First-principles data

Formula  Case  Theory  Remark  ΔH(298 K) of reaction [eV]
reaction Co(Me-amd)2(g) + 2 HCHO(g) → Co(s) + 2 C2H2(g) + 4 HCN(g) + 2 CO(g) + 7 H2(g)  Me-amd: N,N'-dimethylacetamidinate  ωB97M-V with measured sublimation enthalpies  this method missed its lab check  9.35